First-principles data

RbCaCl3 (P4/mbm), (101) surface, 8.7 Å film
functional: HSE12
computed band gap: 6.47 eV

RuIr6Ga (P4/mmm)
functional: optB88-vdW
density of states within about 0.4 eV of the Fermi level: 0.703 states/eV per atom

InAt3 (C2/m), point defect Hg_{In}, 1/8 substitution
functional: HSE06+D3(BJ)
substitution energy: 1.87 eV

MgPdCuO4 (Imma), neutral point defect Mg_{Pd}, 28-site supercell
functional: MS-PBEl
net spin moment of the cell: 6 μB
largest spin moment on one atom: 0.836 μB